Simulation summary

Compound	Symmetry	Case	Method	Remark	Density of states within about 0.4 eV of the Fermi level [states/eV per atom]
phosphorus pentaiodide	P4/nmm, No. 129	under 4 GPa pressure	LDA	doubtful	0.640